First-principles data

normal near-interfacial Si-Si bond in a nitrided-SiO₂-on-Si structure ((001) orientation), 1.2 Å into the Si from interface 1, total charge 0, reaction: Si-Si + NH3 → Si-NH2 + H-Si | r2SCAN (remark: one path at one site in one model; only H's modes are counted; not checked against measurements) | ZPE(TS) − ZPE(initial state), H isotope: -0.192 eV | ZPE(TS) − ZPE(initial state), D isotope: -0.136 eV | ZPVE correction to the reverse reaction barrier with H: -0.067 eV | ZPVE correction to the reverse reaction barrier with D: -0.048 eV | ZPE correction to ΔE_rxn with ordinary hydrogen (protium): -0.125 eV | ΔZPE of reaction for D: -0.088 eV
•C≡Si_3 centre near the polar-face 4H-SiC/SiO₂ interface, 0.8 Å into the 4H-SiC from interface 2, the C face, (000-1), of 4H-SiC against SiO2, total charge 0, reaction: C• + HF → C-F + H | r2SCAN (remark: one path at one site in one model; only H's modes are counted; not checked against measurements) | ZPE(TS) − ZPE(initial state), H isotope: -0.231 eV | ZPE(TS) − ZPE(initial state), D isotope: -0.163 eV | ZPVE correction to the reverse reaction barrier with H: 0.019 eV | ZPVE correction to the reverse reaction barrier with D: 0.013 eV | ZPE correction to ΔE_rxn with ordinary hydrogen (protium): -0.250 eV | ΔZPE of reaction for D: -0.177 eV
N-Si2Ga dangling bond near the polar GaN/Si₃N₄ interfaces, 1.3 Å into the amorphous Si3N4 from interface 1, the Ga face, (0001), of GaN against Si3N4, total charge 0, reaction: N-H + H′2 → N-H′ + HH′ | r2SCAN (remark: one path at one site in one model; an end point may not be fully relaxed; more than one step, with one saddle converged; the path dips below its end; only H's modes are counted; not checked against measurements) | ZPE(TS) − ZPE(initial state), H isotope: -0.138 eV | ZPE(TS) − ZPE(initial state), D isotope: -0.098 eV | ZPVE correction to the reverse reaction barrier with H: -0.137 eV | ZPVE correction to the reverse reaction barrier with D: -0.097 eV | ZPE correction to ΔE_rxn with ordinary hydrogen (protium): 0.000 eV | ΔZPE of reaction for D: 0.000 eV
oxygen vacancy near the a-SiO₂/a-InGaZnO₄ interface (model 2), 1.8 Å into the amorphous SiO2 from interface 2, total charge +1, reaction: H in the O vacancy → the vacancy + H on a nearby anion | r2SCAN (remark: one path at one site in one model; only H's modes are counted; not checked against measurements) | ZPE(TS) − ZPE(initial state), H isotope: -0.103 eV | ZPE(TS) − ZPE(initial state), D isotope: -0.073 eV | ZPVE correction to the reverse reaction barrier with H: -0.179 eV | ZPVE correction to the reverse reaction barrier with D: -0.127 eV | ZPE correction to ΔE_rxn with ordinary hydrogen (protium): 0.076 eV | ΔZPE of reaction for D: 0.054 eV